ruthenium diselenide (Pnnm) by PBEsol => minimum optical phonon frequency ω$_{min}$ at the Γ point (imaginary modes negative) 125.7 cm-1
AlInO$_3$ (R32) by PBE => average electron effective mass 0.25 m0
WMo3S3Se5 (P3m1), -1.2% biaxial strain in the (0001) plane by PBE+D3(BJ) => lattice parameter a 3.188 angstrom, c 25.09 angstrom, volumetric mass density 7.238 g/cc, avg. NN distance r$_{NN}$ 2.459 angstrom, minimum first-shell coordination distance d$_{min}$ of S 2.399 angstrom, longest S bond length in the first coordination shell 2.408 angstrom
tin nitride (P31c) by r2SCAN => minimum optical phonon frequency ω$_{min}$ at the Γ point (imaginary modes negative) 68.26 cm-1